Calculated properties

Calculations on a neutral missing tantalum atom in ordered LiTa0.5Nb0.5O3 (R3, No. 146) (40-atom cell, chemical potentials of the pure elements) with PET-OMat-S (machine-learned potential) yield a defect formation energy of 17.29 eV.
With TPSS, we obtain for a neutral tantalum-on-hafnium antisite defect in C3 Hf1 Ta2 (P-3m1, No. 164) (24-atom cell, chemical potentials of the pure elements) (remark: doubtful: it includes the strain energy of another functional's geometry) a defect formation energy of 1.01 eV.
Calculations on a neutral Ni vacancy (next to 4 Ni) in Ni23B6 (Fm-3m) (29-atom cell, B-rich) with GGA-PBE yield a defect formation energy of 0.71 eV.
Calculations on a neutral missing antimony atom (site 1 of 2) in Ge2 Sb2 Te5 (Cm, No. 8) (36-atom cell, chemical potentials of the pure elements) with PET-OMat-S (machine-learned potential) yield a defect formation energy of 0.94 eV.
With PET-OMat-S (machine-learned potential), we obtain for a neutral tin interstitial in Ge3 Si1 Sn2 (P3m1, No. 156) (24-atom cell, chemical potentials of the pure elements) a defect formation energy of 2.31 eV.
With r2SCAN meta-GGA, we obtain for a neutral selenium-on-iron antisite defect in marcasite-type FeSe2 (Pnnm, No. 58) (Fe-rich environment, 24 atoms per supercell) a defect formation energy of 5.07 eV.
With GGA-PBE, we obtain for neutral interstitial lithium in C2 Si1 Ta1 (P6_3mc, No. 186) (32-atom cell, chemical potentials of the pure elements) a defect formation energy of 0.47 eV.
With vdW-DF-cx, we obtain for a neutral missing titanium atom in 1T-TiSe2 (P-3m1, No. 164) (Se-rich environment, 27 atoms per supercell) a defect formation energy of 1.80 eV.
Calculations on neutral interstitial copper in ordered Sn0.5Ge2Si0.5N4 (Pm, No. 6) (28-atom cell, chemical potentials of the pure elements) with GGA-PBE (remark: doubtful: it includes the strain energy of another functional's geometry) yield a defect formation energy of 2.41 eV.
Calculations on a neutral tungsten-on-aluminum antisite defect (site 5 of 5) in ordered W0.5Mo0.5Al5 (P312, No. 149) (36-atom cell, chemical potentials of the pure elements) with PET-MAD-S 1.6 (machine-learned potential) yield a defect formation energy of 1.15 eV.
With DFT-LDA, we obtain for a neutral missing tellurium atom (next to 6 Sb) in Ge1 Sb2 Se1 Te3 (R3m, No. 160) (-1.5% biaxial epitaxial strain on (0001) (ordered-phase indexing), 28-atom simulation cell, elemental phases as reference) (remark: doubtful: it includes the strain energy of another functional's geometry) a defect formation energy of 1.94 eV.
Calculations on a neutral missing iron atom (site 1 of 4) in Co1 Fe6 Mn1 (Amm2, No. 38) (32-atom cell, chemical potentials of the pure elements) with MACE-MPA-0 (machine-learned potential) yield a defect formation energy of 1.83 eV.
Calculations on a neutral arsenic-on-phosphorus antisite defect (site 1 of 2) in As1 Ga6 P2 Sb3 (Pm, No. 6) (24-atom cell, chemical potentials of the pure elements) with r2SCAN meta-GGA (remark: doubtful: it includes the strain energy of another functional's geometry) yield a defect formation energy of 0.02 eV.
With r2SCAN meta-GGA, we obtain for a neutral In vacancy in InGaNAs (R3m) (28-atom cell, from the pure elements) (remark: doubtful: it includes the strain energy of another functional's geometry) a defect formation energy of 3.85 eV.
Calculations on a neutral missing gallium atom (site 4 of 5) in ordered Ga0.625Al0.375As (P3m1, No. 156) (48-atom cell, chemical potentials of the pure elements) with GGA-PBE (remark: doubtful) yield a defect formation energy of 3.23 eV.
With GGA-PBE, we obtain for a neutral missing nitrogen atom in ordered Hf0.5Zr0.5N (P-6m2, No. 187) (36-atom cell, chemical potentials of the pure elements) (remark: doubtful: it includes the strain energy of another functional's geometry) a defect formation energy of 3.37 eV.
With GGA-PBEsol, we obtain for a neutral Mo-on-Ta antisite in TaW6Mo (P2/m) (32-atom cell, from the pure elements) a defect formation energy of 0.19 eV.
With r2SCAN meta-GGA, we obtain for a neutral O vacancy (4-fold site) in YNbO4 (P2/c) (24-atom cell, from the pure elements) (remark: doubtful: it includes the strain energy of another functional's geometry) a defect formation energy of 6.10 eV.
With MACE-MPA-0 (machine-learned potential), we obtain for a neutral missing molybdenum atom (site 1 of 3) in ordered W0.25Mo0.75S0.75Te1.25 (Cm, No. 8) (24-atom cell, chemical potentials of the pure elements) (remark: doubtful: it includes the strain energy of another functional's geometry) a defect formation energy of 2.92 eV.
With GGA-PBE, we obtain for a neutral C vacancy (next to 2 Hf and 4 Ta) in HfTa3C4 (Pm-3m) (32-atom cell, from the pure elements) a defect formation energy of 0.75 eV.
With SCAN, we obtain for a neutral tungsten interstitial in ordered WSe0.5Te1.5 (P3m1, No. 156) (24-atom cell, chemical potentials of the pure elements) (remark: doubtful: it includes the strain energy of another functional's geometry) a defect formation energy of 4.20 eV.
With r2SCAN meta-GGA, we obtain for a neutral carbon-on-nitrogen antisite defect in C1 Hf2 N1 (P-3m1, No. 164) (36-atom cell, chemical potentials of the pure elements) a defect formation energy of 2.15 eV.
With GGA-PBE, we obtain for a neutral missing zirconium atom in ordered Hf0.5Zr0.5O2 (Cmmm, No. 65) (24-atom cell, chemical potentials of the pure elements) (remark: doubtful) a defect formation energy of 16.50 eV.
Calculations on a neutral Al vacancy in ScAlB2N4 (Pm) (32-atom cell, from the pure elements) with GGA-PBE (remark: doubtful: it includes the strain energy of another functional's geometry) yield a defect formation energy of 5.84 eV.
Calculations on a neutral barium interstitial in Ba2 O6 Sn1 Zr1 (P4/mmm, No. 123) (30-atom cell, chemical potentials of the pure elements) with SCAN (remark: doubtful: it includes the strain energy of another functional's geometry) yield a defect formation energy of 8.85 eV.
Calculations on a neutral missing oxygen atom (site 1 of 4) in ordered Hf0.5Ti0.5O2 (P2_1, No. 4) (24-atom cell, chemical potentials of the pure elements) with DFT-LDA (remark: doubtful: it includes the strain energy of another functional's geometry) yield a defect formation energy of 6.55 eV.
With DFT-LDA, we obtain for a neutral missing boron atom in orthorhombic RuB2 (B-rich environment, 24 atoms per supercell) (remark: doubtful: it includes the strain energy of another functional's geometry) a defect formation energy of 1.50 eV.
Calculations on a neutral Al vacancy in Sc2InAlO6 (R3) (40-atom cell, from the pure elements) with GGA-PBEsol yield a defect formation energy of 12.50 eV.
Calculations on a neutral missing oxygen atom (site 8 of 8) in Al2 O8 Sn1 Zn3 (Cm, No. 8) (28-atom cell, chemical potentials of the pure elements) with GGA-PBEsol yield a defect formation energy of 4.12 eV.
Calculations on a neutral silicon interstitial in ordered Ge1.5Si1.5N4 (C2, No. 5) (28-atom cell, chemical potentials of the pure elements) with GGA-PBEsol yield a defect formation energy of 5.99 eV.
With MACE-MPA-0 (machine-learned potential), we obtain for a neutral magnesium-on-beryllium antisite defect in Be1 Mg2 S2 Se1 (P3m1, No. 156) (24-atom cell, chemical potentials of the pure elements) a defect formation energy of -1.53 eV.
Calculations on a neutral aluminum-on-indium antisite defect in ordered In0.25Ga0.5Al0.25P (Amm2, No. 38) (32-atom cell, chemical potentials of the pure elements) with PBEsol+D3(BJ) (remark: doubtful: it includes the strain energy of another functional's geometry) yield a defect formation energy of -0.86 eV.